At the r²SCAN+rVV10 level, a loss peak (mostly the Si-O stretch of O bonded to Hf and Si) in the infrared difference spectrum (after less before, reacting groups only, field normal to the surface, 20 cm-1 line width) of the step O-HfCl3* + H → O-HfCl2* + HCl (earlier: HfCl4 binds at O-H and loses Cl as HCl) on hydroxylated α-cristobalite SiO2(101) (single silanols, 4.9 OH/nm²) (computational cell 1.6 nm² in area) (remark: such values missed their lab check in r2SCAN+rVV10; the product may have lower forms) shows a band position (harmonic approximation) of 1026 cm-1.
At the GGA-PBEsol level, the band of the Si-Cl stretch of Cl bonded to Si (mixed with the motion of the slab's own bonds; one mode per cell) at the reacting site after the step SiCl4(g) → SiCl3* + Cl* (at two bonded surface atoms (bare Si and bare Si)) on otherwise hydrogen-terminated Si(110) surface (computational cell 1.3 nm² in area) (remark: the product may have lower forms) shows a band position (harmonic approximation) of 502 cm-1.